Computed values

PET-OMat-S (machine-learned potential) gives the V_Ge^{0} defect in IrYGe in Pnma (pure-element reservoirs, 24-atom supercell) an E_form of 2.52 eV. HSE06 hybrid DFT predicts that AlCu2Y3 in P4/mmm has a DOS within ~0.2 eV of EF of 0.487 states/eV per atom. DFT (PBEsol) gives ZnAuPdNi in Pmmm a polycrystalline longitudinal elastic wave velocity vl of 4.426 km/s, a transverse elastic wave velocity in the polycrystal of 2.087 km/s and a Debye temperature ΘD from the average sound velocity of 292.0 K. MACE-MPA-0 (machine-learned potential) predicts that Cd6S2Se3Te in P31m has a shear modulus (VRH average) of 14.03 GPa, an E_VRH of 37.83 GPa, a second-order elastic constant C11 of 60.66 GPa, a second-order elastic constant C12 of 34.64 GPa, a second-order elastic constant C13 of 27.92 GPa and a second-order elastic constant C33 of 72.51 GPa. TASK predicts that the (10-10) surface of Mg3N2 in P63/mmc (12.0 Å film) has a conduction band minimum below the vacuum level of 1.38 eV. MACE-MPA-0 (machine-learned potential) gives the S_N defect (site 4 of 5) in Ga3In3N5As in Cm (1 in every 15 substituted) a substitutional energy of -1.02 eV. rev-vdW-DF2 predicts that the Sr_Ba defect in InMg6Ba2 in C2/m (1 in every 8 substituted) has a DOS within ~0.4 eV of EF of 0.633 states/eV per atom. r2SCAN meta-GGA gives the Y_La defect in Cu3PdLa2As4 in P-4m2 (1 in every 8 substituted) a DOS within ~0.4 eV of EF of 0.285 states/eV per atom.